aqueous [Mn(NH3)5(H2O)]³⁺, octahedral, quintet
functional: B3LYP-D4/C-PCM with no outer waters
highest harmonic wavenumber: 3824 cm-1

[Ce(C9H6NO)(H2O)6]2+ in water, square antiprismatic, doublet, ligand bound by 1 phenolic O and 1 ring N; ligand, in any protonation state: 8-hydroxyquinolinate
functional: B3LYP-D4/C-PCM with no outer waters
highest harmonic wavenumber: 3841 cm-1

aqueous [Bi(C6H5O2)(H2O)6]²⁺, distorted pentagonal bipyramidal, singlet, ligand bound by 1 phenolic O, protonated at phenolic O; ligand, in any protonation state: catecholate
functional: B3LYP-D4/C-PCM with no outer waters
highest harmonic wavenumber: 3833 cm-1

[Sn(C3H4N2)2(H2O)2]2+ in water, distorted seesaw, singlet, ligand bound by 2 ring N, protonated at ring N ×2; ligand, in any protonation state: imidazole
functional: B3LYP-D4/C-PCM with no outer waters
highest harmonic wavenumber: 3823 cm-1

aqueous [Cr(H3SiO4)(OH)(H2O)4]⁺, octahedral, quartet, ligand bound by 1 O, protonated at O ×3; ligand, in any protonation state: silicate
functional: B3LYP-D4/C-PCM with no outer waters
highest harmonic wavenumber: 3814 cm-1

[Ce(C2O4)3(H2O)2]³⁻ trianion in the aqueous phase, distorted dodecahedral, doublet, ligand bound by 6 carboxyl O; ligand, in any protonation state: oxalate
functional: B3LYP-D4/C-PCM with no outer waters
highest harmonic wavenumber: 3842 cm-1

aqueous [Au(NO3)(OH)(H2O)2]⁺, square planar, singlet, ligand bound by 1 O; ligand, in any protonation state: nitrate
functional: B3LYP-D4/C-PCM with no outer waters
highest harmonic wavenumber: 3740 cm-1

[As(C2O4)(OH)2]- (solvent: water), seesaw, singlet, ligand bound by 2 carboxyl O; ligand, in any protonation state: oxalate
functional: B3LYP-D4/C-PCM with no outer waters
highest harmonic wavenumber: 3767 cm-1

aqueous [Pt(C2O4)2]²⁻, square planar, singlet, ligand bound by 4 carboxyl O; ligand, in any protonation state: oxalate
functional: B3LYP-D4/C-PCM with no outer waters
highest harmonic wavenumber: 1721 cm-1

uncharged aqueous species [RuO2(C3H3O4)(OH)(H2O)], trigonal bipyramidal, triplet, ligand bound by 1 carboxyl O, protonated at carboxyl O; ligand, in any protonation state: malonate
functional: B3LYP-D4/C-PCM with no outer waters
highest harmonic wavenumber: 3773 cm-1

[Y(C6H4O2)2(H2O)4]- (solvent: water), square antiprismatic, singlet, ligand bound by 4 phenolic O; ligand, in any protonation state: catecholate
functional: B3LYP-D4/C-PCM with no outer waters
highest harmonic wavenumber: 3839 cm-1

aqueous [Hf(C6H10NO4)(OH)(H2O)2], distorted capped trigonal prismatic, singlet, ligand bound by 2 alcohol O, 1 amine N and 1 carboxyl O; ligand, in any protonation state: bicinate
functional: B3LYP-D4/C-PCM with no outer waters
highest harmonic wavenumber: 3836 cm-1

[GeCl2(OH)]- (solvent: water), singlet trigonal-pyramidal species
functional: B3LYP-D4/C-PCM with no outer waters
highest harmonic wavenumber: 3766 cm-1

aqueous [Ce(H2PO4)3(H2O)6], tricapped trigonal prismatic, doublet, ligand bound by 3 phosphoryl O, protonated at phosphoryl O ×6; ligand, in any protonation state: phosphate
functional: B3LYP-D4/C-PCM with no outer waters
highest harmonic wavenumber: 3836 cm-1

[Hg(C2H8N2)(OH)(H2O)]⁺(aq), distorted seesaw, singlet, ligand bound by 2 amine N; ligand, in any protonation state: ethylenediamine
functional: B3LYP-D4/C-PCM with no outer waters
highest harmonic wavenumber: 3846 cm-1

[Ti(C2H3O2)(H2O)5]2+ in water, pentagonal bipyramidal, doublet, ligand bound by 2 carboxyl O; ligand, in any protonation state: acetate
functional: B3LYP-D4/C-PCM with no outer waters
highest harmonic wavenumber: 3823 cm-1